- ReMo3S7Te in P3m1, trigonal, neutral Re antisite on the Mo site (site 1 of 3), supercell size: 36 atoms: r2SCAN+rVV10+SOC density of states within about 0.4 eV of the Fermi level 0.345 states/eV per atom
- TaWO4 in P-42_1m, tetragonal, neutral W vacancy, supercell size: 24 atoms: r2SCAN density of states within about 0.4 eV of the Fermi level 0.290 states/eV per atom
- LiPd2Mn in Fm-3m, cubic: PBEsol density of states within about 0.4 eV of the Fermi level 0.329 states/eV per atom, spin polarisation near the Fermi level -8.05 %, largest spin moment on one atom 3.787 μB
- Mo3TiC2Si2 in P3m1, trigonal: r2SCAN density of states within about 0.4 eV of the Fermi level 0.511 states/eV per atom
- MnNiGa in P63/mmc: LDA density of states within about 0.4 eV of the Fermi level 0.693 states/eV per atom, spin polarisation near the Fermi level -20.84 %, largest spin moment on one atom 2.862 μB
- Pd2Si in I4/mmm, tetragonal, at a (001) biaxial strain of +1.5%: PBEsol density of states within about 0.4 eV of the Fermi level 0.417 states/eV per atom
- ordered Zr0.5Ti0.5AlSb in F222, orthorhombic, As dopant on a Sb site, dopant: As, 25%: r2SCAN density of states within about 0.4 eV of the Fermi level 0.420 states/eV per atom
- GaAl2TiO6 in R3, rhombohedral: LDA (VWN) density of states within about 0.4 eV of the Fermi level 0.358 states/eV per atom, spin polarisation near the Fermi level 94.85 %, largest spin moment on one atom 0.755 μB
- CrMoCN in P-6m2, O substituting for C, 1 in 8: r2SCAN density of states within about 0.4 eV of the Fermi level 0.448 states/eV per atom
- Ge3Sn in P-4m2: r2SCAN density of states within about 0.4 eV of the Fermi level 0.049 states/eV per atom
- TaTiCN in R3m, rhombohedral, P dopant on a N site, dopant: P, 25%: SCAN density of states within about 0.4 eV of the Fermi level 0.315 states/eV per atom
- TaN in P-62m, neutral Ta vacancy (3-fold site), 36-atom cell: PBE density of states within about 0.4 eV of the Fermi level 0.213 states/eV per atom